When outward diffusion of F at the Si-terminated C49-TiSi2(021) surface (axes a < c < b, 1.2 F atoms/nm², from its most stable site up to 2.37 Å deep to that on the surface) is calculated with BEEF-vdW + harmonic transition-state theory on rescaled rev-vdW-DF2 geometries and vibrations (remark: not checked against measurements; the real surface would probably be partly covered by its own adatoms; a host atom moved far off its site; metastable, as a structure with a displaced host atom lies lower), the base-10 logarithm of the rate constant in s⁻¹ at 200 °C is 9.9, the base-10 logarithm of the rate constant in s⁻¹ at 300 °C is 10.4 and the base-10 logarithm of the rate constant in s⁻¹ at 400 °C is 10.8.
When the reaction Si-N + CH3OH → Si-OCH3 + H-N of one molecule with one Si-N bond in amorphous Si2N2O (at one 1.75 Å bond picked as typical, with the attacked Si bonded to 1 O and 3 N, and the leaving N to 3 Si at angles of 87° and 134° to the bond) is calculated with transition-state theory on r2SCAN+rVV10 (remark: not checked against measurements; a learned potential made the glass; other bonds change too; may be several orders of magnitude too high; includes the molecule's move from another atom, where it may react more easily; the attacked bond doesn't fully break; no tunnelling or back reaction), the log₁₀ k (k in s⁻¹, from the reactant complex, 25 °C) is -44.4.
We ran RPBE + harmonic transition-state theory on rescaled rev-vdW-DF2 geometries and vibrations on migration of the S atom deeper into Ru at its (101̄0) surface (1.4 S atoms/nm², from its most stable site on the surface to that 2.15 to 4.3 Å deep) (remark: not checked against measurements; rough, as the saddle is mainly a motion of other atoms; the saddle leads to a state with a displaced host atom) and found that its base-10 logarithm of the rate constant in s⁻¹ at 200 °C is -55.1, its base-10 logarithm of the rate constant in s⁻¹ at 300 °C is -43.4 and its base-10 logarithm of the rate constant in s⁻¹ at 400 °C is -35.1.
When the reaction Ge-Se + NH3 → Ge-NH2 + H-Se of one molecule with one Ge-Se bond in amorphous GeSe (at one 2.4 Å bond picked as typical, with the attacked Ge bonded to 2 Se and 2 Ge, and the leaving Se to 2 Ge at an angle of 94° to the bond) is calculated with transition-state theory on r2SCAN+rVV10 (remark: not checked against measurements; a learned potential made the glass; other bonds change too; may be several orders of magnitude too high; a higher saddle may lie on the way; no tunnelling or back reaction), the log₁₀ k (k in s⁻¹, from the reactant complex, 25 °C) is -9.1 and the log₁₀ k_eff (effective rate per bond in s⁻¹, equilibrium with 1 bar gas, 25 °C) is -22.8.
When migration of the H atom deeper into Mo at its (111) surface (the most weakly bound atom of an adsorbed layer of 15.5 H atoms/nm² (8 per cell), with the others left on the surface, from its most stable site up to 2.15 Å deep to that 2.15 to 4.3 Å deep, no tunneling) is calculated with RPBE + harmonic transition-state theory on rescaled rev-vdW-DF2 geometries and vibrations (remark: not checked against measurements; the saddle leads to a state with another adatom moved), the base-10 logarithm of the rate constant in s⁻¹ at 200 °C is 9.7, the base-10 logarithm of the rate constant in s⁻¹ at 300 °C is 10.4 and the base-10 logarithm of the rate constant in s⁻¹ at 400 °C is 10.8.
When the reaction Hf-O + H2 → Hf-H + H-O of one molecule with one Hf-O bond in amorphous Hf₂Si₂O₅N₂ network (at one 2.11 Å bond picked for a low product, with the attacked Hf bonded to 4 O and 2 N, and the leaving O to 3 Hf at angles of 91° and 122° to the bond) is calculated with transition-state theory on r2SCAN+rVV10 (remark: not checked against measurements; a learned potential made the glass; the search is unsure in glasses with a metal; no tunnelling or back reaction), the log₁₀ k (k in s⁻¹, from the reactant complex, 400 °C) is 9.6, the log₁₀ k_eff (effective rate per bond in s⁻¹, equilibrium with 1 bar gas, 400 °C) is -4.3, the log₁₀ k (k in s⁻¹, from the reactant complex, 900 °C) is 11.0 and the log₁₀ k_eff (effective rate per bond in s⁻¹, equilibrium with 1 bar gas, 900 °C) is 0.3.
We ran RPBE + harmonic transition-state theory on rescaled rev-vdW-DF2 geometries and vibrations on N diffusion from a deeper to a shallower site at Si/Ti-terminated TiSi(210) (axes b < c < a, the most weakly bound atom of an adsorbed layer of 5.1 N atoms/nm² (5 per cell), with the others left on the surface, from its most stable site 2.15 to 4.3 Å deep to that up to 2.15 Å deep) (remark: not checked against measurements) and found that its base-10 logarithm of the rate constant in s⁻¹ at 200 °C is 2.4, its base-10 logarithm of the rate constant in s⁻¹ at 300 °C is 4.2 and its base-10 logarithm of the rate constant in s⁻¹ at 400 °C is 5.5.
When the reaction W-O + HF → W-F + H-O of one molecule with one W-O bond in amorphous WO₃ network (at one 1.93 Å bond picked as typical, with the attacked W bonded to 6 O, and the leaving O to 2 W at an angle of 109° to the bond) is calculated with transition-state theory on r2SCAN+rVV10 (remark: not checked against measurements; a learned potential made the glass; its cells are open ones, with large voids; the search is unsure in glasses with a metal; the attacked bond doesn't fully break; no tunnelling or back reaction), the log₁₀ k (k in s⁻¹, from the reactant complex, 400 °C) is 5.9, the log₁₀ k_eff (effective rate per bond in s⁻¹, equilibrium with 1 bar gas, 400 °C) is 2.9, the log₁₀ k (k in s⁻¹, from the reactant complex, 900 °C) is 8.3 and the log₁₀ k_eff (effective rate per bond in s⁻¹, equilibrium with 1 bar gas, 900 °C) is 4.0.
When the reaction La-O + H2 → La-H + H-O of one molecule with one La-O bond in amorphous La₂Si₂O₇ network (at one 2.36 Å bond picked for a low transition state and for a low product, with the attacked La bonded to 7 O, and the leaving O to 3 La at angles of 109° and 110° to the bond) is calculated with transition-state theory on r2SCAN+rVV10 (remark: not checked against measurements; a learned potential made the glass; may be several orders of magnitude too high; the search is unsure in glasses with a metal; includes the molecule's move from another atom, where it may react more easily; the attacked bond doesn't fully break; no tunnelling or back reaction), the log₁₀ k (k in s⁻¹, from the reactant complex, 25 °C) is 8.7.
We ran r2SCAN+rVV10 + harmonic transition-state theory on rescaled rev-vdW-DF2 geometries and vibrations on C in-diffusion at Al/Ru-terminated RuAl(110) (1.3 C atoms/nm², from its most stable site up to 2.15 Å deep to that 2.15 to 4.3 Å deep) (remark: not checked against measurements; the slab may have a lower magnetic state) and found that its base-10 logarithm of the rate constant in s⁻¹ at 200 °C is -4.5, its base-10 logarithm of the rate constant in s⁻¹ at 300 °C is -1.4 and its base-10 logarithm of the rate constant in s⁻¹ at 400 °C is 0.7.
When inward hopping of P at the Si termination of IrSi(011) (axes b < a < c, 1.3 P atoms/nm², from its most stable site on the surface to that up to 2.15 Å deep) is calculated with RPBE + harmonic transition-state theory on rescaled rev-vdW-DF2 geometries and vibrations (remark: not checked against measurements; a lower route may have been missed; the saddle leads to a state with a displaced host atom), the base-10 logarithm of the rate constant in s⁻¹ at 200 °C is -11.7, the base-10 logarithm of the rate constant in s⁻¹ at 300 °C is -7.5 and the base-10 logarithm of the rate constant in s⁻¹ at 400 °C is -4.6.
When S in-diffusion at Al/Rh-terminated RhAl(110) (1.3 S atoms/nm², from its most stable site on the surface to that 2.15 to 4.3 Å deep) is calculated with r2SCAN+rVV10 + harmonic transition-state theory on rescaled rev-vdW-DF2 geometries and vibrations (remark: not checked against measurements; the saddle leads to a state with a displaced host atom), the base-10 logarithm of the rate constant in s⁻¹ at 200 °C is -61.2, the base-10 logarithm of the rate constant in s⁻¹ at 300 °C is -48.3 and the base-10 logarithm of the rate constant in s⁻¹ at 400 °C is -39.3.
When the reaction Ti-O + H2 → Ti-H + H-O of one molecule with one Ti-O bond in amorphous SrTiO₃ network (at one 1.99 Å bond picked as typical, with the attacked Ti bonded to 5 O, and the leaving O to 2 Ti and 2 Sr at angles of 86°, 97° and 101° to the bond) is calculated with transition-state theory on r2SCAN+rVV10 (remark: not checked against measurements; a learned potential made the glass; other bonds change too; the search is unsure in glasses with a metal; reducing the cations instead may be far more favourable; includes the molecule's move from another atom, where it may react more easily; rough, as the saddle's unstable mode wasn't resolved; no tunnelling or back reaction), the log₁₀ k (k in s⁻¹, from the reactant complex, 400 °C) is 3.6 and the log₁₀ k (k in s⁻¹, from the reactant complex, 900 °C) is 7.4.
We ran BEEF-vdW + harmonic transition-state theory on rescaled rev-vdW-DF2 geometries and vibrations on migration of the Si atom deeper into Pt at its (111) surface (2.1 Si atoms/nm², from its most stable site on the surface to that up to 2.15 Å deep) (remark: not checked against measurements; a lower route may have been missed; the saddle leads to a state with a displaced host atom) and found that its base-10 logarithm of the rate constant in s⁻¹ at 200 °C is 5.2, its base-10 logarithm of the rate constant in s⁻¹ at 300 °C is 6.4 and its base-10 logarithm of the rate constant in s⁻¹ at 400 °C is 7.4.
We ran transition-state theory on r2SCAN+rVV10 on the reaction Si-CH3 + HBr → Si-Br + CH4 of one molecule with one Si-CH3 bond in a-SiC:H with 42 at.% H (modeled as Si₄₀C₄₄H₆₀) (at one 1.88 Å bond picked for a low transition state, with the attacked Si bonded to 4 C, and the leaving C to 3 H and 1 Si at angles of 106°, 108° and 120° to the bond) (remark: not checked against measurements; the glass is a bond-switching model; may be several orders of magnitude too high; no tunnelling or back reaction) and found that its log₁₀ k (k in s⁻¹, from the reactant complex, 25 °C) is 1.8 and its log₁₀ k_eff (effective rate per bond in s⁻¹, equilibrium with 1 bar gas, 25 °C) is -17.1.
When inward diffusion of B at the Nb(110) surface (1.6 B atoms/nm², from its most stable site on the surface to that up to 2.15 Å deep) is calculated with BEEF-vdW + harmonic transition-state theory on rescaled rev-vdW-DF2 geometries and vibrations (remark: not checked against measurements), the base-10 logarithm of the rate constant in s⁻¹ at 200 °C is 5.8, the base-10 logarithm of the rate constant in s⁻¹ at 300 °C is 7.1 and the base-10 logarithm of the rate constant in s⁻¹ at 400 °C is 7.9.